r2SCAN on r2SCAN+rVV10 geometries gives a surface O atom (bonded to Si, and to Si of the adsorbate; 0.8 Å below the adsorbate-free surface's top heavy atom) beside reacted Si2H6 (split into H5Si2 (on O) and H (on Si)) on SiO2 (amorphous, dried, strained and exposed Si, free OH: 1.4/nm²) (coverage 0.69 × 10¹⁴ cm⁻²) (remark: one small patch, and a learned potential made the glass; the surface is metastable, as it has a lower form; other products may be lower) a Bader charge on O in the ground state of -1.63 e and a final-state Bader charge of O, including the core-hole charge of -0.92 e.